[r²SCAN + a Boltzmann size-effect model] HfAu3 [Pmmn], (101) top surface, current in that plane and perpendicular to [010], single crystal with fully diffuse surfaces, with the a axis shorter than b (remark: not checked against measurements; its bulk resistivity comes from a calculation that missed its lab check): resistivity of a 5 nm wide square wire at 295 K = 75.0 micro-ohm cm, resistivity of a 10 nm wide square wire at 295 K = 50.6 micro-ohm cm, resistivity of a 20 nm wide square wire at 295 K = 38.7 micro-ohm cm
[r²SCAN + a Boltzmann size-effect model] LuAlSi [Cmcm], (101) top surface, current in that plane and perpendicular to [10-1], single crystal with fully diffuse surfaces (remark: not checked against measurements; its bulk resistivity comes from a calculation that missed its lab check): resistivity of a 5 nm wide square wire at 295 K = 99.0 micro-ohm cm, resistivity of a 10 nm wide square wire at 295 K = 61.8 micro-ohm cm, resistivity of a 20 nm wide square wire at 295 K = 43.1 micro-ohm cm
[r²SCAN + a Boltzmann size-effect model] CaAg2 [Imma], (010) top surface, current in that plane and perpendicular to [100], single crystal with fully diffuse surfaces (remark: not checked against measurements; its bulk resistivity comes from a calculation that missed its lab check): resistivity of a 5 nm wide square wire at 295 K = 37.6 micro-ohm cm, resistivity of a 10 nm wide square wire at 295 K = 23.1 micro-ohm cm, resistivity of a 20 nm wide square wire at 295 K = 15.5 micro-ohm cm
[r²SCAN + a Boltzmann size-effect model] LuCu2 [Imma], (111) top surface, current in that plane and perpendicular to [1-10], single crystal with fully diffuse surfaces (remark: not checked against measurements; its bulk resistivity comes from a calculation that missed its lab check): resistivity of a 5 nm wide square wire at 295 K = 55.9 micro-ohm cm, resistivity of a 10 nm wide square wire at 295 K = 39.8 micro-ohm cm, resistivity of a 20 nm wide square wire at 295 K = 31.7 micro-ohm cm
[r²SCAN + a Boltzmann size-effect model] Ca2Pt2Cd [Immm], (001) top surface, current in that plane and perpendicular to [100], single crystal with fully diffuse surfaces (remark: not checked against measurements; its bulk resistivity comes from a calculation that missed its lab check): resistivity of a 5 nm wide square wire at 295 K = 30.4 micro-ohm cm, resistivity of a 10 nm wide square wire at 295 K = 20.8 micro-ohm cm, resistivity of a 20 nm wide square wire at 295 K = 15.7 micro-ohm cm